a Si dangling bond (backed by two Si and one O) near the interface of HfO2/SiO2 on Si(001) (model 2), 0.5 Å into the Si from interface 1, the upper (001) face of Si against SiO2, total charge 0, reaction: Si• + H2O → Si-OH + H | LC-ωPBE (remark: one path at one site in one model; the released atom ends up bonded, not free; not checked against measurements) | ETS − EIS 0.56 eV | reverse reaction barrier 2.34 eV | ΔE_rxn -1.78 eV
SiCl₄(a) → SiCl₃(a) + Cl(a) on Ti₅Si₃(0001)-Si/Ti | rev-vdW-DF2 (remark: this method missed its lab check; the program warned about an electronic state; the barrier may be too low, as DFT didn't follow the whole path) | activation barrier relative to the adsorbed reactant 0.02 eV | ETS − E(gas-phase reactant) -2.33 eV
disilicon dinitride oxide (Cmc2₁, no. 36), sinoite structure, axes c < b < a, in tension along [001], other stresses relaxed | DFT (r2SCAN) | min. phonon freq. (17.5% tensile strain, small-supercell q-points, excl. Γ acoustic modes, imaginary if < 0) 3.44 THz
Hf(CH3)2Cp adsorbed on Hf/N-terminated HfN(100) | rev-vdW-DF2 | net adsorbate charge (Bader partitioning of the electron density) -0.36 e | ΔΦ_ads at an area of 1.03 nm² per adsorbate -0.08 eV | highest harmonic vibrational frequency of the adsorbate 3142 1/cm
gallium nitride (P6₃mc, no. 186), F substituting for N at an a-type threading edge dislocation (TED), Burgers vector 1/3⟨11-20⟩, line along [0001], glide plane (1-100), core structure: 8 ring, one defect per 10.4 Å of line | HSE06 on r2SCAN geometries (remark: the same calculation in r2SCAN missed its lab check in Si; the clean core has a lower form, which was corrected for; the core shifts or is rebuilt, so it depends on the defects' spacing) | Eb to the dislocation (Eb > 0 attractive), EF − E_VBM = 0.65 eV 1.94 eV | Eb to the dislocation (Eb > 0 attractive), EF − E_VBM = 2.84 eV 5.75 eV
hydroxylated monoclinic HfO₂ (001) facet with 7.6 μ-OH groups per nm², surface Hf atom (bonded to 6 O, and to N of the adsorbate; 1.0 Å below the adsorbate-free surface's top heavy atom; one of 2 alike) beside the adsorbed product of the step O-H* + ZrCp(NMe2)3 → O-Zr(C5H5)(NMe2)2* + HNMe2, coverage 0.95 per nm² | HSE06 ΔSCF on r2SCAN+rVV10 geometries (remark: its lab check passed, but had no case like this; the product may have lower forms; less sure for a transition metal in a compound) | Hf 4f7/2 binding energy shift relative to the substrate peak 0.10 eV
hexagonal lanthanum oxide (P-3m1, no. 164), Hf–vacancy complex (HfLa–VO), charge +1, on the O site with 6 La at 2.73 Å | DFT (r2SCAN) (remark: such values missed their lab check, which had only other elements) | initial-state chemical shift of the lanthanum 3d binding energy for one atom 3.0 Å from the centre of the defect, referenced to the perfect lattice -0.02 eV | initial-state La 3d BE shift vs. pristine bulk (one atom at 3.1 Å from the defect center, lower-valued of 2 distinct environments there) 0.03 eV | initial-state La 3d core-level shift (CLS, binding-energy scale) from pristine bulk for one atom in the shell 3.1 Å from the defect center, higher in value of the shell's 2 site classes 0.14 eV | initial-state chemical shift of the lanthanum 3d binding energy for one atom 3.2 Å from the centre of the defect, referenced to the perfect lattice -0.04 eV | initial-state chemical shift of the lanthanum 3d binding energy for one atom 4.0 Å from the centre of the defect, referenced to the perfect lattice 0.24 eV | initial-state chemical shift of the lanthanum 3d binding energy for one atom 4.3 Å from the centre of the defect, referenced to the perfect lattice -0.03 eV
zirconium disilicide (Cmcm, no. 63), self-supporting film (orientation (110), thickness 0.48 nm), 8 atomic layers, both faces Si-terminated and cut 0.37 Å above the next Si layer, 300 K, current along [001] | DFT (r2SCAN) (remark: not checked against measurements; partly reconstructed from the ideal cut) | ballistic conductance per unit width at E − EF = -0.2 eV 3.08 G₀/nm | ballistic conductance per unit width at E − EF = -0.1 eV 3.22 G₀/nm | ballistic conductance per unit width at E − EF = +0.1 eV 3.22 G₀/nm | ballistic conductance per unit width at E − EF = +0.2 eV 3.06 G₀/nm